Computed values

| Crystal | Space group | Case | Method | Remark | Result |
|---|---|---|---|---|---|
| dissociation of adsorbed SiHCl3 into adsorbed SiHCl2 and adsorbed Cl on the Si-terminated (021) surface of C49-TiSi2 (indexed with a < c < b) | - | - | harmonic transition-state theory on optB88-vdW//rev-vdW-DF2 | the same calculation in rev-vdW-DF2 missed its lab check on barriers; a lower path, on which other bonds change too, may exist; the saddle is mainly another motion than the bond's breaking; further bonds break past the saddle | log10 of the rate constant of the forward reaction in s⁻¹ at 200 °C 6.8; log10 of the rate constant of the forward reaction in s⁻¹ at 300 °C 7.7; log10 of the rate constant of the forward reaction in s⁻¹ at 400 °C 8.4; log₁₀(k_−1/s⁻¹), reverse step, per site with θ = 1 for each reacting adsorbate, T = 300 °C -1.4; log10 of the probability of reaction per surface impingement from the gas at 300 °C -4.7 |
| monoclinic hafnium dioxide | P21/c, No. 14 | indium at the hafnium position, charge 0, spin 1/2, about C1 symmetry, nucleus: O with 3 Hf at 2.09 to 2.15 Å and 1 O at 2.33 Å, 2.33 Å from the atom with the most spin | r2SCAN on HSE06 geometries | a lower, rearranged state exists; in a test radical the isotropic part was over 25% off the all-electron value | isotropic hyperfine parameter a for ¹⁷O -58.0 MHz; ¹⁷O anisotropic hfi parameter (A∥ − a)/2 -49.5 MHz |
| gas-phase reaction SiH3(NMe2) + NH3 → SiH3(NH2) + HNMe2 | - | - | transition-state theory on r2SCAN-D4//PBE0-D3(BJ) | not checked against measurements; the barrier from the reactants' complex may be much higher | log10 of the rate per molecule in s⁻¹ at a co-reactant partial pressure of 100 Pa and 200 °C -8.7; log10 of the rate per molecule in s⁻¹ at a co-reactant partial pressure of 100 Pa and 300 °C -6.8; log10 of the rate per molecule in s⁻¹ at a co-reactant partial pressure of 100 Pa and 400 °C -5.5 |
| dissociation of adsorbed SiCl3OCH3 into adsorbed CH3O and SiCl3 on the Si-terminated NbSi2(10-12) surface | - | - | RPBE//rev-vdW-DF2 | DFT didn't follow the whole path | transition-state level on the energy profile, with the gas-phase reactant as zero 1.09 eV |